Simulation summary

r2SCAN+U run on langasite NbFe₃Ba₃Si₂O₁₄, (112̄1) surface finished: specific surface energy = 0.98 J m-2
r2SCAN+rVV10 run on In₃SbSe₂ in I4/mmm, tetragonal, (110) surface finished: specific surface energy = 0.42 J m-2
DFT-r2SCAN run on tetragonal Mo₅Si₃ in I4/mcm, tetragonal finished: E_f = -0.40 eV atom⁻¹; vs lab value: formation enthalpy = -310 kJ/mol (tetragonal, 298 K)
DFT-r2SCAN run on TlHo₃ in Pm3̄m, cubic, (111) surface finished: electron work function = 3.57 eV
DFT-r2SCAN run on GaAg₁₂Mg₇ in R3m, rhombohedral, (112̄0) surface finished: specific surface energy = 0.93 J m-2
r2SCAN+U run on alpha-CoV2O6 in C2/m finished: shear modulus = 39 GPa, Young's modulus = 96 GPa
r2SCAN+rVV10 run on CuC₃N₃H₄Cl in P1̄, triclinic finished: E_f = -0.12 eV atom⁻¹
DFT-r2SCAN run on Mo₉K₂Se₉ in P6₃/m, hexagonal finished: E_f = -0.76 eV atom⁻¹